DFT results

Formula & System & Method & Remark & Result \\
\hline
SiH3SiH2 adsorbed on Ru/Si-terminated CsCl-type RuSi(110) precovered with 16.5 Ru per nm² & in-plane cell area 0.97 nm² & rev-vdW-DF2 & the program warned about an electronic state; an adsorbed state may be short-lived & shortest Si–Ru bond length between adsorbate and surface 2.35 Å; shortest H–Ru bond length between adsorbate and surface 1.69 Å; longest Si–H bond in the adsorbed species 1.80 Å; Si-Si bond length of the adsorbed species 2.36 Å \\
SiH$_{3}$ on Si-precovered Ru(10$\bar{1}$5) (5.9 Si/nm²) & in-plane cell area 1.35 nm² & rev-vdW-DF2 & - & shortest Si–Ru bond length between adsorbate and surface 2.31 Å; shortest H–Ru bond length between adsorbate and surface 1.70 Å; longest Si–H bond in the adsorbed species 1.80 Å \\